Calculated properties

SiO2 (amorphous, 4.1 surface OH per nm²), C atom (bonded to H, O and 2 C; one of 4 alike) of intact adsorbed Hf(OiPr)4, adsorbed at a surface density of 0.34 × 10¹⁴ per cm² by r²SCAN ΔSCF on r²SCAN+rVV10 geometries (remark: its lab check passed, but had no case like this; one small patch, and a learned potential made the glass; the surface is metastable, as it has a lower form; at best metastable, as a reacted form is lower) => core-level C 1s binding energy (from the vacuum level of the adsorbate-free surface, calibrated to one measured line) 291.55 eV
adsorbate-free Rh (111) facet, C atom (in CH3; bonded to 3 H, and to 2 Rh of the surface) of the adsorbed product of the step AlMe3 → AlMe2* + Me*, adsorbed at a surface density of 1.01 × 10¹⁴ per cm² by PBEsol ΔSCF on r²SCAN+rVV10 geometries (remark: its lab check passed, but had no case like this; the product may have lower forms) => core-level C 1s binding energy (from the Fermi level, calibrated to one measured line) 283.94 eV
adsorbate-free Cu (110) facet, C atom (in C6H5CoO; bonded to H, 2 C and Co, and to Cu of the surface; one of 2 alike) of the adsorbed product of the step CoCp(CO)2 → Co(C5H5)(CO)* + CO*, adsorbed at a surface density of 0.93 × 10¹⁴ per cm² by PBEsol ΔSCF on r²SCAN+rVV10 geometries (remark: its lab check passed, but had no case like this; the product may have lower forms) => core-level C 1s binding energy (from the Fermi level, calibrated to one measured line) 284.71 eV
hydroxylated α-Al2O3(0001), with 15.3 bridging OH per nm², C atom (in a molecule with no bond to the surface; bonded to 2 H and 2 C; one of 2 alike) of intact adsorbed tricarbonyl(1,3-cyclohexadiene)ruthenium, coverage 0.73 per nm² by r²SCAN ΔSCF on r²SCAN+rVV10 geometries (remark: its lab check passed, but had no case like this) => core-level C 1s binding energy (from the vacuum level of the adsorbate-free surface, calibrated to one measured line) 289.81 eV